{"formula": "cubic calcium gallate", "sg": "Fd-3m", "xc": "DFT-PBEsol", "max. Γ phonon freq. (computed cell) [1/cm]": 685.7, "Poisson's ratio (Hill)": 0.381}
{"formula": "orthorhombic LaAg2Au2In", "sg": "Imm2", "xc": "DFT-r2SCAN", "max. Γ phonon freq. (computed cell) [1/cm]": 206.2}
{"formula": "K4Ca4BiAs3", "sg": "I4mm", "xc": "DFT-PBEsol", "max. Γ phonon freq. (computed cell) [1/cm]": 246.1, "E_mix (ref. KCaAs and KCaBi, both P4/nmm) [meV atom⁻¹]": 7.852}
{"formula": "orthorhombic bismuth oxysulfide", "sg": "Pnnm", "case": "at 8 GPa", "xc": "DFT-PBEsol", "max. Γ phonon freq. (computed cell) [1/cm]": 553.8}
{"formula": "trigonal Sn3As2Se6", "sg": "P-3", "xc": "DFT-PBEsol", "max. Γ phonon freq. (computed cell) [1/cm]": 235.8}
{"formula": "LiVSeS2", "sg": "Cm", "xc": "DFT-PBEsol", "remark": "doubtful: it relaxed to a cell whose proportions differ from the given one's by over 8%", "max. Γ phonon freq. (computed cell) [1/cm]": 508.3, "E_mix (ref. LiVSe3 and LiVS3, both Cm) [meV atom⁻¹]": -12.18}
{"formula": "AlN", "sg": "F-43m", "xc": "DFT-PBEsol", "max. Γ phonon freq. (computed cell) [1/cm]": 716.2}
{"formula": "D022 niobium trialuminide", "xc": "MACE-MPA-0 (machine-learned potential)", "max. Γ phonon freq. (computed cell) [1/cm]": 364.5}
{"formula": "orthorhombic AgSbS3", "sg": "Cmcm", "xc": "DFT-r2SCAN", "max. Γ phonon freq. (computed cell) [1/cm]": 483.0}
{"formula": "monoclinic Ir2P2TeS", "sg": "P21", "xc": "DFT-HSE06", "max. Γ phonon freq. (computed cell) [1/cm]": 440.2, "E_mix (ref. IrPTe and IrPS, both P213) [meV atom⁻¹]": 96.01}
{"formula": "monoclinic SrCaSn2S4", "sg": "P2/m", "xc": "DFT-PBEsol", "max. Γ phonon freq. (computed cell) [1/cm]": 248.2, "harmonic average of the effective mass of holes over crystal directions [m0]": 0.305}
{"formula": "triclinic InSeS2", "sg": "P1", "xc": "r2SCAN+D3(BJ)", "max. Γ phonon freq. (computed cell) [1/cm]": 364.5, "E_mix (ref. InSe3 and InS3, both P1) [meV atom⁻¹]": -1.742}
{"formula": "monoclinic Hg4STe3", "sg": "Cm", "xc": "PET-OMat-S+D3(BJ) (machine-learned potential)", "max. Γ phonon freq. (computed cell) [1/cm]": 223.1}
{"formula": "monoclinic Sr3MgCo2O6", "sg": "C2", "xc": "DFT-PBEsol", "remark": "not the ground state", "max. Γ phonon freq. (computed cell) [1/cm]": 641.7, "largest local spin magnetic moment μ_spin [Bohr magnetons]": 2.252, "E_mix (ref. SrMgO2 and SrCoO2, both P3121) [meV atom⁻¹]": 30.18}
{"formula": "trigonal K2Rb2SeSO6", "sg": "P3m1", "xc": "r2SCAN+D3(BJ)", "max. Γ phonon freq. (computed cell) [1/cm]": 965.5}
{"formula": "orthorhombic MgAlGaO4", "sg": "Cmc21", "xc": "SOGGA11", "max. Γ phonon freq. (computed cell) [1/cm]": 740.5}
{"formula": "monoclinic LiAgIn2Se2S2", "sg": "C2", "xc": "DFT-HSE06", "max. Γ phonon freq. (computed cell) [1/cm]": 333.2, "E_mix (ref. LiAgIn2S4 and LiAgIn2Se4, both I-4) [meV atom⁻¹]": 3.548}
{"formula": "BaMnFeP2", "sg": "I-4m2", "xc": "DFT-PBEsol", "max. Γ phonon freq. (computed cell) [1/cm]": 422.3, "largest local spin magnetic moment μ_spin [Bohr magnetons]": 0.868}
{"formula": "orthorhombic Na2NiPd2Se4", "sg": "Fmmm", "xc": "DFT-r2SCAN", "max. Γ phonon freq. (computed cell) [1/cm]": 298.6, "E_mix (ref. Na2Pd3Se4 and Na2Ni3Se4, both Fmmm) [meV atom⁻¹]": -1.289}
{"formula": "hexagonal In3V2NiSe6", "sg": "P-62m", "xc": "MACE-MPA-0 (machine-learned potential)", "max. Γ phonon freq. (computed cell) [1/cm]": 259.1}
{"formula": "Rb2K2SrCa3Sb4", "sg": "Fmm2", "xc": "DFT-r2SCAN", "max. Γ phonon freq. (computed cell) [1/cm]": 216.2, "E_mix (ref. RbKCa2Sb2 and RbKSr2Sb2, both P4mm) [meV atom⁻¹]": 4.553}
{"formula": "orthorhombic Sn2Pb2SSe2Te", "sg": "Pmm2", "xc": "DFT-PBEsol", "max. Γ phonon freq. (computed cell) [1/cm]": 182.8}
{"formula": "monoclinic SrPb3O4", "sg": "Pm", "xc": "rVV10", "max. Γ phonon freq. (computed cell) [1/cm]": 347.9}
{"formula": "triclinic WNbRuNi", "sg": "P-1", "xc": "DFT-r2SCAN", "max. Γ phonon freq. (computed cell) [1/cm]": 255.9}
{"formula": "trigonal CaNi4S2O6", "sg": "P-3m1", "xc": "DFT-HSE06", "max. Γ phonon freq. (computed cell) [1/cm]": 637.6, "largest local spin magnetic moment μ_spin [Bohr magnetons]": 0.948}
{"formula": "tetragonal Ta3Nb3Ru2", "sg": "I4mm", "xc": "PET-OMAD-S (machine-learned potential)", "max. Γ phonon freq. (computed cell) [1/cm]": 217.0, "E_mix (ref. Ta3Ru and Nb3Ru, both P4/mmm) [meV atom⁻¹]": 23.75}
{"formula": "rhombohedral Rb3ScAl2Sb3H3", "sg": "R3", "xc": "DFT-HSE06", "max. Γ phonon freq. (computed cell) [1/cm]": 1610, "E_mix (ref. RbScSbH and RbAlSbH, both P3m1) [meV atom⁻¹]": 17.59}
{"formula": "monoclinic In3AlGa2P5Bi", "sg": "Cm", "xc": "DFT-r2SCAN", "max. Γ phonon freq. (computed cell) [1/cm]": 410.6, "E_mix (ref. In3Al3P5Bi and In3Ga3P5Bi, both Cm) [meV atom⁻¹]": -10.45}
{"formula": "Cu2InAlSe4", "sg": "I-4", "xc": "DFT-HSE06", "max. Γ phonon freq. (computed cell) [1/cm]": 349.0}
{"formula": "tetragonal MnSi4", "sg": "I4/mmm", "xc": "PET-OMat-S (machine-learned potential)", "max. Γ phonon freq. (computed cell) [1/cm]": 414.3}
{"formula": "In4AsN3", "sg": "Pm-3m", "xc": "SevenNet-0 (machine-learned potential)", "max. Γ phonon freq. (computed cell) [1/cm]": 291.9}
{"formula": "monoclinic Li2CdSiSeSTe2", "sg": "Cm", "xc": "DFT-r2SCAN", "max. Γ phonon freq. (computed cell) [1/cm]": 468.0, "E_mix (ref. Li2CdSiSe2Te2 and Li2CdSiS2Te2, both Fmm2) [meV atom⁻¹]": -1.249}